{"compound": "WBe₄N₄", "space_group": "P3m1", "system": "gap: HSE06, wavelength: 589, thickness: 500", "method": "r2SCAN with independent particles and HSE06's gap, at long wavelengths", "long-wave refractive index by independent particles": 2.65, "long-wave birefringence by independent particles": 0.331}